Calculated properties

| Crystal | Symmetry | Theory | Remark | Result |
|---|---|---|---|---|
| monoclinic Ag$_3$La$_2$Ni$_2$ | #12 | r2SCAN | metallic, and in good metals electrons carry most of the heat | bulk modulus divided by modulus of rigidity 2.94; longitudinal elastic wave velocity (v$_l$) 3.64 km s⁻¹; transverse wave speed c$_T$ 1.76 km s⁻¹; average acoustic velocity 1.98 km s⁻¹; Debye temperature (Θ$_D$) 216 K; amorphous limit of the lattice thermal conductivity 0.54 W/m-K |
| hexagonal In$_3$La$_3$Pd$_2$Pt | #189 | r2SCAN | - | volume-normalized absorption cross section of a small nanosphere in water (400–700 nm) 18 μm²/μm³; volume-normalized absorption cross section of a small nanosphere in water (700–1350 nm) 6.1 μm²/μm³ |
| V2Rh6Pt | C2/m | r2SCAN | - | unscreened Drude plasma frequency ħω_p 3.46 eV; lowest unscreened intraband plasma energy over electric-field directions 3.22 eV; ħω of the lowest plasmon 9.37 eV; localised surface plasmon Q factor (−ε$_1$/ε$_2$) for 633 nm light 0.42; fraction of incident sunlight absorbed by an opaque specimen 25 %; visible transmittance T$_{vis}$ at a film thickness of 10 nm 7 % |
| monoclinic sodium silicide | #15 | r2SCAN | - | n-type DOS effective mass 0.77 m0; effective conduction band density of states (300 K) 1.7e+19 per cm³; spacing of the two lowest CBs 0.01 eV; hole eff. mass 0.76 m0; DOS effective mass m*$_{DOS}$ (holes) 3.0 m0; VB effective density of states at 300 K 1.3e+20 per cm³ |